Calculated properties

CsIn(TeO3)BrCl (P-1, #2) / HSE06 hybrid DFT / calculated band gap: 4.42 eV
Bi2O2Se (I4/mmm, #139) / an optimally tuned hybrid with spin-orbit coupling / calculated band gap: 0.82 eV